Calculated properties

Compound, Symmetry, Case, Functional, "Static permittivity, as AMSET was given it", Polar phonon's effective energy [meV]
AgCuCdSiSe4, "I-4, #82", "temperature: 600, bands: hse06, carriers: electrons, doping: 19", phonons at Γ and the response to a field (r2SCAN), 10.6, 23
Zn3Te2Se, "Cc, #9", -, phonons at Γ and the response to a field (r2SCAN), 10.3, 27